DFT results

Within AM05, substitutional As on the Se site (site 2 of 9) in a sheet of HfSn₄SSe₉ (sublattice concentration 1/18) (remark: doubtful) is found to have a work function of 5.75 eV. Within DFT-HSE06, substitutional S on the O site (6-fold site) in CsNaTiO₃ (space group No. 63) (sublattice concentration 1/18) is found to have a theoretical widest gap near the Fermi level of 4.398 eV and a theoretical gap between filled and empty levels of 4.398 eV. Within HSE06+D3(BJ), a sheet of Y₂OBr₂ (space group No. 12) (1-layer) is found to have a theoretical band gap of 0.45 eV. Within mBJ, ScSiGeTaO₈ (space group No. 119) is found to have a hole mass (harmonic mean over directions) of 3.673 m_e. Within HLE17, a neutral S vacancy in MnC2N2S2 (space group P-1) (28-atom cell) is found to have a net spin moment of the cell of 0.009 μB and a largest spin moment on one atom of 4.569 μB. La₃Bi₂Te(010) surface (space group No. 71) (slab thickness = 9.8 Å) was studied in optPBE-vdW, where its work function equals 3.33 eV. MnCo2Ge (space group Fm-3m) was studied in AM05, where its density of states within about 0.4 eV of the Fermi level equals 0.438 states/eV per atom, its spin polarisation near the Fermi level equals 54.55 % and its largest spin moment on one atom equals 2.891 μB. When it is measured, the ordered moment is 3.61 μB (for Mn, spin moment, neutron scattering). Sn₄PbSe₅S (space group No. 12) was studied in DFT-HSE06 (remark: doubtful: it includes the strain energy of another functional's geometry), where its energy of mixing from Sn5Se5S and Pb5Se5S in the C2/m structure equals -16.12 meV/atom. Substitutional H on the F site in a sheet of UO₂F₂ (sublattice concentration 1/14) was studied in DFT-HSE06 (remark: doubtful: it includes the strain energy of another functional's geometry), where its substitution energy equals 4.56 eV. Within rMS-RPBEl, SrMgAu₂Zn₂(112̄0) surface (space group No. 164) (slab thickness = 4.5 Å) is found to have a density of states within about 0.2 eV of the Fermi level of 0.516 states/eV per atom. Ta₂WMo₆(100) surface (space group No. 12) (slab thickness = 12.2 Å) was studied in DFT-PBEsol, where its work function equals 4.04 eV. The (010) surface of SrSnS2 (space group Cm) (11.7 Å film) was studied in DFT-r2SCAN, where its surface energy equals 0.21 J/m2. BaPtGa₃ (space group No. 107) was studied in r²SCAN-L (remark: doubtful: it includes the strain energy of another functional's geometry), where its formation energy equals -0.68 eV/atom. Within DFT (LDA), Ca₂Pd₆Sn(0001) surface (space group No. 164) (slab thickness = 6.0 Å) (remark: doubtful: it includes the strain energy of another functional's geometry) is found to have a surface energy of 1.22 J/m2. A neutral Ta antisite on the Nb site (site 2 of 2) in Ta₃Nb₂CrC₆ (space group No. 156) (48 atoms per supercell, pure elements as reference) was studied in DFT-PBEsol, where its formation energy equals -0.12 eV. Si substituting for Al (next to 9 Al, 2 Mo and 3 Ru) in MoRuAl4 (space group Cmmm) (1 in 24) was studied in DFT-r2SCAN, where its density of states within about 0.4 eV of the Fermi level equals 0.779 states/eV per atom.